{"compound": "Al0.75Sc0.25N with 6.25% cation-site Si doping compensated by 2.08% cation-site vacancies in the layered-hexagonal (h-BN-type) phase, layers held planar", "system": "wz (0001) in-plane lattice, ε∥ = -1%, 1 SQS, Al32Sc12Si3N48", "method": "DFT (r2SCAN)", "remark": "not checked against measurements", "energy difference from the wurtzite film, E − E_film(wurtzite) [meV per formula unit]": 356.0}
{"compound": "GaN in the flat-layer P6_3/mmc-type hexagonal structure (planarity imposed), 16.7% of cation sites occupied by In", "system": "wz (0001) in-plane lattice, ε∥ = -3%, 1 SQS, Ga40In8N48", "method": "DFT (PBEsol)", "remark": "not checked against measurements", "energy difference from the wurtzite film, E − E_film(wurtzite) [meV per formula unit]": 625.7}
{"compound": "(Ca, Hf) co-doped layered hexagonal AlN with 8.33% Ca and 8.33% Hf on the cation sites, layers held flat", "system": "wz (0001) in-plane lattice, ε∥ = 0%, 1 SQS, Al40Ca4Hf4N48", "method": "r2SCAN+rVV10", "remark": "not checked against measurements", "energy difference from the wurtzite film, E − E_film(wurtzite) [meV per formula unit]": 364.4}
{"compound": "AlN in the flat-layer P6_3/mmc-type hexagonal structure (planarity imposed), 33.3% of cation sites occupied by Y", "system": "wz (0001) in-plane lattice, ε∥ = -1%, 1 SQS, Al32Y16N48", "method": "HSE06 on r2SCAN+rVV10 geometries", "remark": "not checked against measurements", "energy difference from the wurtzite film, E − E_film(wurtzite) [meV per formula unit]": 378.3}
{"compound": "AlN with 6.25% cation-site Si doping compensated by 2.08% cation-site vacancies in the layered-hexagonal (h-BN-type) phase, layers held planar", "system": "wz (0001) in-plane lattice, ε∥ = 0%, 1 SQS, Al44Si3N48", "method": "r2SCAN+rVV10", "remark": "not checked against measurements", "energy difference from the wurtzite film, E − E_film(wurtzite) [meV per formula unit]": 407.2}
{"compound": "AlN with 6.25% cation-site Zr doping compensated by 2.08% cation-site vacancies in the layered-hexagonal (h-BN-type) phase, layers held planar", "system": "wz (0001) in-plane lattice, ε∥ = -2%, 1 SQS, Al44Zr3N48", "method": "HSE06 on r2SCAN+rVV10 geometries", "remark": "not checked against measurements", "energy difference from the wurtzite film, E − E_film(wurtzite) [meV per formula unit]": 464.9}
{"compound": "(Mg, Si) co-doped layered hexagonal AlN with 16.7% Mg and 16.7% Si on the cation sites, layers held flat", "system": "wz (0001) in-plane lattice, ε∥ = 0%, 1 SQS, Al32Mg8Si8N48", "method": "r2SCAN+rVV10", "remark": "not checked against measurements", "energy difference from the wurtzite film, E − E_film(wurtzite) [meV per formula unit]": 433.7}